Computed values

Q: What does HSE06 give for neutral Co_Li in spinel LiCo₂O₄ (28-atom cell)?
A: The M_tot per cell is 6 μB and the maximum local spin moment is 3.069 μB.

Q: What does HSE06 give for Mn_Pb in rock salt PbTe (1 in 16)?
A: The M_tot per cell is 5 μB and the maximum local spin moment is 4.722 μB.

Q: What does r²SCAN give for neutral Hᵢ in α-Mn₂O₃ (space group Ia3̄) (40-atom cell)?
A: The M_tot per cell is 63 μB and the maximum local spin moment is 3.564 μB.

Q: What does MS1 give for Zn_Mn (site 2 of 2) in Rb₂Mn₃O₄ (space group P1̄) (1 in 12) (remark: not the ground state)?
A: The M_tot per cell is 55 μB and the maximum local spin moment is 4.457 μB.

Task: estimate the HSE06 result for As substituting for Te (site 1 of 4) in TaMoSe2Te2 (space group P3m1) (1 in 12) (remark: doubtful).
Answer: M_tot per cell 5.968 μB and maximum local spin moment 0.605 μB

Q: What does r²SCAN+D4 give for neutral Al_P (next to 4 In) in In₆AlP₂As₅ (space group Cm) (42-atom cell) (remark: doubtful: the moment doesn't fit the electron count, so bands are partly filled on this k-mesh)?
A: The M_tot per cell is 1 μB and the maximum local spin moment is 0.154 μB.

Q: What does MS0 give for N_O (site 5 of 5) in Cs₂Bi₂O₅ (space group P1) (20% N) (remark: doubtful)?
A: The M_tot per cell is 0.280 μB and the maximum local spin moment is 0.107 μB.

Q: What does r²SCAN+rVV10 give for Co_Ag in BaScAgS₂Se (space group Cmcm) (1 in 6)?
A: The M_tot per cell is 2 μB and the maximum local spin moment is 1.852 μB.

Task: estimate the LDA result for Pb_Ga in YGaAl₂N₄ (space group Pm) (1 in 4).
Answer: M_tot per cell 0.925 μB and maximum local spin moment 0.147 μB

Q: What does BEEF-vdW give for As substituting for Se in SbSeCl (space group P63mc) (1 in 18) (remark: doubtful: the moment doesn't fit the electron count, so bands are partly filled on this k-mesh)?
A: The M_tot per cell is 0.753 μB and the maximum local spin moment is 0.092 μB.

Task: estimate the GGA-PBEsol result for Ag_Si in Zn₂SiO₄ (space group I4̄2d) (1 in 8).
Answer: M_tot per cell 3 μB and maximum local spin moment 0.736 μB

Task: estimate the r²SCAN result for Co_Si in K2NiF4-type Ca₂SiO₄ (1 in 5).
Answer: M_tot per cell 5 μB and maximum local spin moment 3.233 μB

Task: estimate the r²SCAN result for Ge_Cu in rhombohedral beta-CuCNS (1 in 16).
Answer: M_tot per cell 1 μB and maximum local spin moment 0.130 μB

Q: What does GGA-PBEsol give for Cu_Mg in MgAgCl₃ (space group P3̄1m) (1 in 6)?
A: The M_tot per cell is 0.998 μB and the maximum local spin moment is 0.476 μB.

Q: What does r²SCAN give for P_O (site 2 of 2) in Y₃ScO₆ (space group R3̄) (1 in 24)?
A: The M_tot per cell is 1 μB and the maximum local spin moment is 0.518 μB.

Task: estimate the HSE06 result for Pb substituting for In in InO (space group I4/mmm) (5.56% Pb) (remark: doubtful: a missing or small moment may come from starting with too little spin, or none).
Answer: M_tot per cell 0.000 μB and maximum local spin moment 0.000 μB

Task: estimate the GGA-PBEsol result for neutral V_O (next to 1 Rh) in Ba₃Rh₂BiO₉ (space group P3̄m1) (30-atom cell).
Answer: M_tot per cell 4 μB and maximum local spin moment 0.680 μB

Task: estimate the PBEsol+U result for Au_Mg (site 2 of 3) in Mg₃MoO₆ (space group R3) (8.33% Au).
Answer: M_tot per cell 1 μB and maximum local spin moment 0.430 μB

Task: estimate the r²SCAN result for Ru_Sn in stannite Cu₂CdSnSe₄ (space group I4̄2m) (1 in 4).
Answer: M_tot per cell 0.001 μB and maximum local spin moment 0.000 μB

Task: estimate the MVS result for neutral V_O (site 4 of 6) in SnTaNbO₆ (space group Cm) (27-atom cell).
Answer: M_tot per cell 1.998 μB and maximum local spin moment 1.371 μB

Q: What does GGA-PBEsol give for Pd_Ge in GeSb₂Te₄ (space group R3m) (1 in 7)?
A: The M_tot per cell is 0.001 μB and the maximum local spin moment is 0.000 μB.

Q: What does PBEsol+SOC give for neutral V_Zn (site 2 of 2) in MgZn₃Si₂O₈ (space group C2) (28-atom cell)?
A: The M_tot per cell is 1.999 μB, the maximum local spin moment is 0.249 μB and the largest absolute orbital contribution to an atom's magnetic moment is 0.009 μB.

Task: estimate the GGA-PBEsol result for neutral V_Cs (10-fold site) in Cs₄SSe (space group R3̄m) (24-atom cell).
Answer: M_tot per cell 1 μB and maximum local spin moment 0.149 μB

Q: What does HSE06 give for Hg_In (site 2 of 3) in In₂S₃ (space group I4₁/amd) (1 in 16) (remark: doubtful)?
A: The M_tot per cell is 1 μB.

Task: estimate the r²SCAN+D3(BJ) result for Re_Ti in rutile TiO₂ (1 in 16).
Answer: M_tot per cell 3 μB and maximum local spin moment 1.503 μB

Task: estimate the r²SCAN result for Be_Mg (site 1 of 2) in Mg₂MoInO₆ (space group R3) (1 in 8).
Answer: M_tot per cell 4 μB and maximum local spin moment 0.606 μB

Task: estimate the r²SCAN+D3(BJ)-ATM result for C_N (next to 6 Y) in YScN₂ (space group P3̄m1) (1 in 24) (remark: doubtful: the moment doesn't fit the electron count, so bands are partly filled on this k-mesh).
Answer: M_tot per cell 0.622 μB and maximum local spin moment 0.370 μB

Task: estimate the r²SCAN result for Ge_In (site 2 of 2) in In₂GaAl₃P₆ (space group Pm) (1 in 4) (remark: doubtful).
Answer: M_tot per cell 0.111 μB and maximum local spin moment 0.019 μB

Q: What does WC give for Se_Br (next to 2 Tl) in Cs₂Tl₃Br₅ (space group C2/m) (1 in 15)?
A: The M_tot per cell is 1 μB and the maximum local spin moment is 0.353 μB.

Q: What does LDA give for Nb substituting for Zr in Cs2ZrSe3 (space group Cmcm) (1 in 4)?
A: The M_tot per cell is 1 μB and the maximum local spin moment is 0.503 μB.

Q: What does LDA give for neutral V_Zn (site 2 of 2) in Mg₃CdZn₂S₆ (space group R3m) (48-atom cell) (remark: doubtful)?
A: The M_tot per cell is 0.222 μB and the maximum local spin moment is 0.060 μB.

Q: What does LDA give for H_O (site 1 of 9) in breyite (CaSiO₃) (1 in 36) (remark: doubtful)?
A: The M_tot per cell is 0.001 μB and the maximum local spin moment is 0.000 μB.